r2SCAN+rVV10 run on Hf2Ni intermetallic (space group I4/mcm), (1 0 1) facet, ISPIN = 1 finished: surface energy = 2.3 J/m2
r2SCAN run on LaCu2Si2 (lanthanum copper silicide) (space group I4/mmm) finished: volume = 17 Å³/atom
r2SCAN run on Si: silicon with 1 P added and 3 Si removed, in charge state −1, structure cf1706 finished: energy from the start = -0.85 eV
VASP (PBE) run on gold deposited at 0.1 monolayers per second on the (100) surface of palladium held at 350 K and +2% strain finished: terrace barrier = 0.644 eV, descent barrier = 0.518 eV, log10 of the islands per cm² = 12.73, seed left bare at 1 ML = 3.34 %, atoms swapped into the seed = 0.5 %
r2SCAN run on LiPt intermetallic (space group P-6m2), (10-11) facet finished: surface energy = 1.4 J/m2
PBEsol run on recoiling aluminum atom in +0.3%-strained GaAs finished: energy of the Frenkel pair = 4.00 eV
PBEsol run on strained GaInSb2 with ε = −1.1% finished: energy above the binaries = 15.6 meV per atom
Our DFT code (r2SCAN) run on Al-doped 4H-SiC (N_Al = 10^19.5 cm⁻³, T_growth = 2050 °C, anion share = 1) finished: log10 of the holes per cm³ = 18.75, acceptor level = 0.160 eV, log10 of the compensating charge per cm³ = 13.98, supersaturation = -0.956 eV
r2SCAN+D4 run on beta-BiAsO4 finished: magnetic moment = 0.0 μB/atom
HSE06 run on K2BaO2 (potassium barium oxide) (space group R-3m) finished: computed band gap = 2.7 eV
r2SCAN, for the best-conducting or the mean polarisation run on Y3PtTeI2 (space group R3m), wavelength: 633, thickness: 10 (remark: above a zero of ε1 at 1.97 eV that is too damped to count) finished: energy of the lowest plasmon for the best-conducting or the mean polarisation = 15.40 eV
VASP (PBEsol with hybrid band edges) run on SnS, doped with 10^18.8 cm⁻³ Na, grown at 700 °C with anion share 1 finished: log10 of the holes per cm³ = 19.88, log10 of the compensating charge per cm³ = 14.68, log10 of the solubility per cm³ = 20.55, supersaturation = -0.539 eV